Computed values

DFT-r2SCAN gives the ilmenite FeTiO3(10-11) surface (R-3) (slab thickness = 8.3 Å) a maximum atom-resolved spin moment of 3.419 μ_B.